Calculated properties

Formula, Space group, Functional, Result
C6H14F4N2O2Zr, "P-1, triclinic", hybrid DFT (HSE06), calculated band-gap energy 6.12 eV
CaBi5, Cmmm, r2SCAN+rVV10, bismuth 6s occupation number per atom 1.9; normalized first moment of the occupied Bi 6s projected density of states about E_F -10.90 eV; bismuth 6p occupation number per atom 3.3; normalized first moment of the occupied Bi 6p projected density of states about E_F -2.68 eV